SiCl₃CH₃* → CH₃* + SiCl₃* step on Si-terminated RhSi(011), MnP prototype, with b < a < c; RPBE//rev-vdW-DF2 (remark: not checked against measurements); reaction energy with each species adsorbed separately: -0.46 eV